Computed values

1. InZnPS in R3m, #160, P_S: r²SCAN with HSE06 band edges E(0/-) - E_VBM 0.05 eV, E_CBM - E(0/-) 1.64 eV
2. ilmenite-type MgGeO3, v_Ge: r²SCAN with HSE06 band edges number of unpaired spins in charge state -3 1, number of unpaired spins in charge state -4 0.00
3. V2Te2O7F2(010) slab in P-1, #2, O termination above F, from the bulk band edges: r²SCAN+U+rVV10 E_vac − E_CBM 4.5 eV
4. hexagonal La2O3 in P-3m1, F on O's site next to a vacancy of La: hybrid DFT (HSE06) (remark: the host may rearrange around F_O–v_La(+1); the host may rearrange around F_O–v_La(0); F_O–v_La can rearrange into a lower defect) E(+/0) - E_VBM 0.97 eV, E_CBM - E(+/0) 4.34 eV
5. CaSrSi in Pnma, #62, v_Si, growth conditions most conducive to defect formation: r²SCAN with HSE06 band edges (remark: further charges may be stable) energy of formation for net charge +4 with the electron chemical potential at the VBM 0.41 eV, energy of formation for net charge +3 with the electron chemical potential at the VBM -0.16 eV, energy of formation for net charge +2 with the electron chemical potential at the VBM -0.44 eV, energy of formation for net charge +1 with the electron chemical potential at the VBM 0.24 eV
6. In2BaAs2(210) slab in P2/m, #10, In termination above 2 In: r²SCAN+rVV10 tensile surface stress τ averaged over in-plane directions 0.1 N/m
7. ScSe2 in C2/m, #12, I_Se, on the 4i (0.19, 0, 0.72) site: r²SCAN with HSE06 band edges E(+/0) - E_VBM 0.88 eV, E_CBM - E(+/0) 0.02 eV
8. LaSe2 in P21/c, Br on Se's site, site 4e at 0.13 0.74 0.13, in the growth that favours it most: r²SCAN+rVV10 with HSE06 band edges (remark: further charges may be stable) formation energy with the Fermi level at midgap 0.63 eV
9. 4H-SiC, Ba_C, Wyckoff site 2b, x = 1/3, y = 2/3, z = 0.44: DD-RSH-CAM (remark: further charges may be stable) E(+/0) - E_VBM 2.19 eV, E_CBM - E(+/0) 1.17 eV, E(0/-) - E_VBM 2.53 eV, E_CBM - E(0/-) 0.82 eV, E(-/2-) - E_VBM 2.80 eV, E_CBM - E(-/2-) 0.55 eV
10. C14H14N12O6Zn in P-1, #2, small hole polaron: r²SCAN+rVV10 self-trapping energy EST 0.51 eV, height of the level above the top of the valence band 1.72 eV, strain energy of the distorted lattice 1.21 eV
11. MnMoNb6(100) slab in I4/mmm, #139, MnMoNb6 termination above MnMoNb6: DFT (r2SCAN) vacuum work function 4.5 eV
12. Sr3SiO5(101) slab in I4/mcm, #140, half a layer of O termination above O and Sr, from the bulk band edges: hybrid DFT (HSE06) E_vac − E_VBM 5.8 eV
13. C12H36AgBiI12N4 in P-1, (-111) surface, ending in H (out of C2NH) over half a plane of C2H6I2, H, H, HI, C2N (out of C2NH) and C: r²SCAN+rVV10 outward relaxation of surface H atoms relative to the slab center -0.04 Å
14. VRhTe4 in Cm, #8: r²SCAN+rVV10 magnetic moment per atom 0.0 μ_B/atom
15. SrZrxSn1−xO3 (x = 0.125) in I4/mcm, #140, randomly substituted solid solution: DFT (r2SCAN) (remark: The cell didn't keep the structure that is given, since the atoms of one kind of site moved 0.38 Å together and its atoms lie 0.29 Å (rms) from their sites, so its values are those of a distorted form) enthalpy of formation -2.6 eV/atom
16. monoclinic ZrO2 in P21/c, #14, Hf_Zr–Hf_Zr complex: hybrid DFT (HSE06) binding energy Eb for (Hf_Zr–Hf_Zr)[0] formed from Hf_Zr[0] + Hf_Zr[0] (positive if bound) 0.00 eV
17. VMgLa2O6(11-20) slab in R-3, #148, O termination above O and O, from the bulk band edges: hybrid DFT (HSE06) E_vac − E_VBM 6.1 eV
18. BaAl4S7 in Pmn21, Si on Al's site, site 4b at 0.12 0.67 0.4: r²SCAN with HSE06 band edges E(+/0) - E_VBM 2.97 eV, E_CBM - E(+/0) 1.18 eV
19. double perovskite NbDySr2O6, v_O, Wyckoff 4e, x = 0.18, y = 0.02, z = 0.27: DD-RSH-CAM (remark: further charges may be stable; 4f levels left out) E(2+/+) - E_VBM 4.49 eV, E_CBM - E(2+/+) 1.67 eV, E(+/0) - E_VBM 5.24 eV, E_CBM - E(+/0) 0.92 eV
20. spinel Sn3N4, N_i: r²SCAN with HSE06 band edges (remark: further charges may be stable) E(3+/2+) - E_VBM 0.77 eV, E_CBM - E(3+/2+) 0.86 eV, E(2+/+) - E_VBM 1.05 eV, E_CBM - E(2+/+) 0.58 eV
21. Ga2InZn2(001) slab in I4/mmm, #139, half a layer of In termination above Zn: DFT (r2SCAN) vacuum work function 4.2 eV
22. monoclinic HfO2 in P21/c, Sr on Hf's site next to Zr on Hf's site: hybrid DFT (HSE06) binding energy Eb for EF = Ev + Eg/2 (positive if bound) 0.05 eV, binding energy Eb for n-type limit, EF = Ec (positive if bound) -0.06 eV
23. BaAlSiH in P3m1, (11-20) surface, ending in BaAlSiH over BaAlSiH, from the bulk band edges: hybrid DFT (HSE06) E_vac − E_VBM 4.0 eV
24. ZrAlSbO6(111) slab in P42nm, #102, AlO2 termination above O and Zr, from the bulk band edges: DFT (r2SCAN) E_vac − E_CBM 4.3 eV